{"compound": "Nb3Mo3NiAl", "space_group": "Pmm2, orthorhombic", "method": "DFT (PBEsol)", "cell volume per atom [Å³ per atom]": 15.4}
{"compound": "PtCu2Al", "space_group": "P4/mmm, tetragonal", "method": "PET-OMAD-S (machine-learned potential)", "cell volume per atom [Å³ per atom]": 12.8}
{"compound": "ordered Ba0.5Sr0.5Si4O9", "space_group": "P312, trigonal", "method": "r2SCAN meta-GGA", "cell volume per atom [Å³ per atom]": 12.1}
{"compound": "wolframite-type ScNbO4", "space_group": "P2/c", "method": "optB86b-vdW", "cell volume per atom [Å³ per atom]": 11.8}